First-principles data

GaP, complex of a Cd atom occupying a Ga lattice site and a Zn atom occupying a Ga lattice site, charge -1, spin 1/2, about Cs symmetry, nucleus: P with 2 Ga at 2.31 Å, 1 Zn at 2.36 Å and 1 Cd at 2.55 Å, with the most spin | HSE06 hybrid DFT (remark: the isotropic part lacks core polarization) | ³¹P isotropic hyperfine interaction a_iso 64.7 MHz | ³¹P anisotropic hyperfine coupling constant b (A∥ = a + 2b) 122 MHz
zinc-blende InP (F-43m), C on P's site next to a vacancy of P, charge +1, spin 1/2, about Cs symmetry, nucleus: P with 4 In at 2.53 to 2.58 Å, 2.53 Å from the atom with the most spin | r2SCAN on HSE06 geometries (remark: this charge is never the stable one; the isotropic part lacks core polarization) | ³¹P isotropic hyperfine interaction a_iso 35.7 MHz | ³¹P anisotropic hyperfine coupling constant b (A∥ = a + 2b) 14.2 MHz